Crystal, Symmetry, System, Method, Remark, Result
ordered GeSe0.75S0.25, P-1, "W interstitial defect, ordered phase of the alloy", G₀W₀@r2SCAN + r2SCAN+rVV10 relaxation energies, "a lower state may be missing; spin-orbit coupling matters here, and is left out; less sure for a partly filled d or f shell; a charge may not be stable; not converged with the cell's size; not checked against measurements", (+/0) CTL above the VBM 0.71 eV; (2-/3-) CTL above the VBM 1.54 eV; (3-/4-) CTL above the VBM 1.59 eV
ordered Mg0.5Zn0.5Se, P-4m2, "Sr atom occupying a Zn lattice site, ordered phase of the alloy", DD-RSH-CAM, -, (2+/0) CTL above the VBM 0.35 eV; (2+/0) CTL below the CBM 3.41 eV
ordered In0.25Al0.75P, P-43m, "Ag atom occupying an In lattice site, ordered phase of the alloy", r2SCAN with HSE06 band edges, less sure for a partly filled d or f shell; may be too deep; the host's gap may be too narrow, (+/0) CTL above the VBM 0.31 eV; (+/0) CTL below the CBM 2.10 eV
ordered InAs0.25P0.75, P-43m, "Br atom occupying a P lattice site, ordered phase of the alloy", HSE06 + a hydrogenic model with r2SCAN's band mass, -, (2+/+) CTL above the VBM 1.12 eV; (2+/+) CTL below the CBM 0.03 eV; (+/0) CTL above the VBM 1.15 eV; (+/0) CTL below the CBM 0.00 eV
w-AlN, -, "aluminum–nitrogen divacancy, net magnetization 0 μB (q = 0), 1 μB (q = -1)", DD-r2SCAN, -, (0/-) CTL above the VBM 2.85 eV; (0/-) CTL below the CBM 3.80 eV
wurtzite ZnO, P63mc, "Os on Zn's site, in its lowest form at each charge", DFT-HSE06, not checked against measurements, (3+/2+) CTL above the VBM 0.97 eV; rate of change with pressure of ET − EV for the (+3/+2) level -41 meV/GPa; d[EC − ε(+3/+2)]/dP 57 meV/GPa
interstitial O in amorphous InGaZnO4 (cooling rate of 270 × 10¹² K/s), -, "at a site where it rests at charge 0 as a peroxide ion, with O bonded to Zn at 2.01 Å, Zn at 2.05 Å, In at 2.34 Å, and O bonded to Zn at 2.06 Å, Ga at 2.14 Å", DFT-r2SCAN, "a learned potential made the glass; not checked against measurements, and a related check on crystals missed; one site in one model; includes a lasting rearrangement of the glass", (0/2-) CTL above the VBM 0.46 eV
zinc blende BP, -, Rh atom occupying a B lattice site, DD-RSH-CAM, less sure for a partly filled d or f shell; not converged with the cell's size, (+/0) CTL above the VBM 0.85 eV; (+/0) CTL below the CBM 1.10 eV; (0/-) CTL above the VBM 1.80 eV; (0/-) CTL below the CBM 0.15 eV
ordered Ga0.75Al0.25P, P-43m, "H atom occupying a P lattice site, ordered phase of the alloy", DFT-HSE06, a charge may not be stable, (0/-) CTL above the VBM 1.73 eV; (0/-) CTL below the CBM 0.56 eV; (-/2-) CTL above the VBM 1.80 eV; (-/2-) CTL below the CBM 0.49 eV
alpha-As2Se3, -, "Ag atom occupying an As lattice site, site 4e (3 × Se, mean bond length 2.42 Å)", DD-RSH-CAM, less sure for a partly filled d or f shell, (2+/0) CTL above the VBM 0.63 eV; (2+/0) CTL below the CBM 1.53 eV; (0/2-) CTL above the VBM 1.35 eV; (0/2-) CTL below the CBM 0.81 eV
β-Si3N4, P6_3/m, "complex formed by an O atom occupying a N lattice site and a missing N atom, 3-fold Si-coordinated N site (mean distance 1.73 Å) and 3-fold Si-coordinated N site (mean distance 1.74 Å), total magnetic moment 0 μB for q = 0 and 1 μB for q = -1, metastable configuration for q = 0", HISS, this method missed its lab check, (0/-) CTL above the VBM 3.78 eV; (0/-) CTL below the CBM 2.85 eV
Al on Se's site in free-standing monolayer InSe, -, -, r2SCAN+rVV10, the same atoms are lower as another defect; such values missed their lab check, (+/0) CTL above the VBM 0.61 eV; (+/0) CTL below the CBM 1.46 eV; CTL (+1/0) w.r.t. vacuum -5.66 eV
MgZnO2, Pmc21, "Sn on Mg's site, an ordered alloy", r2SCAN with HSE06 band edges, a charge may not be stable; the host's gap may be too narrow, (+/0) CTL above the VBM 2.95 eV; (+/0) CTL below the CBM 0.91 eV
Ti on W's site in free-standing monolayer WS2 (2H) under 2% biaxial compression, -, -, dielectric-dependent range-separated hybrid r2SCAN, such values missed their lab check, (0/-) CTL above the VBM 1.16 eV; (0/-) CTL below the CBM 1.96 eV; CTL (0/-1) w.r.t. vacuum -5.20 eV; (-/2-) CTL above the VBM 2.16 eV; (-/2-) CTL below the CBM 0.96 eV; CTL (-1/-2) w.r.t. vacuum -4.20 eV
4H-SiC, P63mc, "As on Si's site next to Mg on Si's site, in its lowest form at each charge", DD-r2SCAN, its two charges lie on unlike sites or axes; not checked against measurements, (+/0) CTL above the VBM 0.54 eV; rate of change with pressure of ET − EV for the (+1/0) level 0 meV/GPa; d[EC − ε(+1/0)]/dP 3 meV/GPa
ordered Hf0.5Zr0.5O2, Cmmm, Cd atom occupying a Hf lattice site, DD-RSH-CAM, -, (2+/+) CTL above the VBM 1.23 eV; (2+/+) CTL below the CBM 5.29 eV; (+/-) CTL above the VBM 1.48 eV; (+/-) CTL below the CBM 5.05 eV; (-/2-) CTL above the VBM 1.68 eV; (-/2-) CTL below the CBM 4.84 eV
antiferrodistortive SrTiO3, -, "Tc atom occupying a Ti lattice site, net magnetization 2 μB (q = +1), 3 μB (q = 0)", DFT-HSE06, depends on the cell's size; may include a distortion of the host itself, (+/0) CTL above the VBM 1.64 eV; (+/0) CTL below the CBM 1.72 eV
t-HfO2, -, Co atom occupying a Hf lattice site, DD-RSH-CAM, not converged with the cell's size; less sure for a partly filled d or f shell; an unsure finite-size correction; this method missed its lab check, (7+/4+) CTL above the VBM 2.03 eV; (7+/4+) CTL below the CBM 5.32 eV
alpha-Ga2O3, R-3c, Pt interstitial defect, DD-RSH-CAM, "a lower state may be missing; spin-orbit coupling matters here, and is left out; less sure for a partly filled d or f shell; a charge may not be stable; the host's gap may be too wide; this method missed its lab check", (3+/2+) CTL above the VBM 3.50 eV; (3+/2+) CTL below the CBM 2.39 eV
cubic BAs, F-43m, Cd atom occupying a B lattice site, G₀W₀@r2SCAN + r2SCAN relaxation energies, not converged with the cell's size; not checked against measurements, (0/-) CTL above the VBM 0.57 eV
orthorhombic PbZrO3, -, "Nb atom occupying a Pb lattice site, Wyckoff position 4h, coordinated by 8 O at 2.73 Å on average", r2SCAN with HSE06 band edges, less sure for a partly filled d or f shell; an unsure finite-size correction; the host's gap is unsure, (+/5-) CTL above the VBM 3.53 eV; (+/5-) CTL below the CBM 0.33 eV
monolayer puckered SnSe (free-standing) containing Si_Sn, -, -, dielectric-dependent range-separated hybrid r2SCAN, an unsure charge correction; such values missed their lab check, (2+/0) CTL above the VBM 0.57 eV; (2+/0) CTL below the CBM 1.62 eV; CTL (+2/0) w.r.t. vacuum -4.51 eV
vanadium incorporated in place of tin in a single 1T-SnS2 layer in vacuum, -, -, dielectric-dependent range-separated hybrid r2SCAN, the defect holds the carrier little better than the perfect sheet does; such values missed their lab check, (2+/+) CTL above the VBM 0.42 eV; (2+/+) CTL below the CBM 3.17 eV; CTL (+2/+1) w.r.t. vacuum -7.61 eV
cubic Y2O3, -, "Cl atom occupying an O lattice site, net magnetization 0 μB (q = +1), 1 μB (q = 0)", DFT-r2SCAN, this method missed its lab check, (+/0) CTL above the VBM 4.10 eV; (+/0) CTL below the CBM 0.58 eV
stibnite Sb2S3, Pnma, N interstitial defect, r2SCAN+rVV10 with HSE06 band edges, a lower state may be missing, (3+/0) CTL above the VBM 0.56 eV; (3+/0) CTL below the CBM 1.27 eV; (0/-) CTL above the VBM 0.57 eV; (0/-) CTL below the CBM 1.26 eV; (-/3-) CTL above the VBM 1.31 eV; (-/3-) CTL below the CBM 0.51 eV
argutite (GeO2), -, "Ag atom occupying a Ge lattice site, net magnetization 1 μB (q = 0), 2 μB (q = -1)", HISS, this method missed its lab check, (0/-) CTL above the VBM 1.76 eV; (0/-) CTL below the CBM 3.28 eV
GaAl3P4, P-43m, "Sn on Al's site, an ordered alloy", DD-RSH-CAM + a hydrogenic model with r2SCAN's band mass, this method missed its lab check, (+/0) CTL above the VBM 2.31 eV; (+/0) CTL below the CBM 0.15 eV
α-GaN, -, "Ta interstitial defect, net spin moment: 1 μB for charge +2, 0 μB for charge +1, metastable defect configuration for charge +1", DFT-HSE06, the same atoms are lower as another defect, (2+/+) CTL above the VBM 3.15 eV; (2+/+) CTL below the CBM 0.06 eV
monoclinic ZrO2, -, "Au atom occupying a Zr lattice site, net magnetization 1 μB (q = -4), 0 μB (q = -5)", DFT-r2SCAN, it has rearranged away from the named sites; one charge is never the lowest (negative U); an unsure charge correction; this method missed its lab check, (4-/5-) CTL above the VBM 3.19 eV; (4-/5-) CTL below the CBM 0.96 eV
diamond cubic Si, Fd-3m, "Zn on Si's site next to Zn on Si's site, net spin 2 μB at charge 0 and 1 μB at charge -1", DD-r2SCAN, the spin is unsure, (0/-) CTL above the VBM 0.30 eV; (0/-) CTL below the CBM 0.85 eV
α-Al2O3, -, "complex formed by a Ca atom occupying an Al lattice site and a Mg atom occupying an Al lattice site, charge-state-specific ground-state geometry", DFT-r2SCAN, not checked against measurements, (0/-) CTL above the VBM 0.15 eV; rate of change with pressure of ET − EV for the (0/-1) level -10 meV/GPa; d[EC − ε(0/-1)]/dP 60 meV/GPa
zinc blende InP, F-43m, "As atom occupying an In lattice site, net magnetization 1 μB (q = +1), 0 μB (q = 0)", DD-r2SCAN, -, (+/0) CTL above the VBM 0.92 eV; (+/0) CTL below the CBM 0.56 eV